DFT results

According to LAK on r²SCAN geometries, SiGe (space group F-43m) doped with Tl to 1.5×10²¹ cm⁻³ (6.25% substitution of Ge) (long-range-ordered alloy, regularly spaced neutral dopants, constrained to the pristine r2SCAN cell, no SO coupling) (remark: the same calculation in HSE06 missed its lab check) has a computed change in the band gap on doping (between the host-like band edges) of -0.221 eV.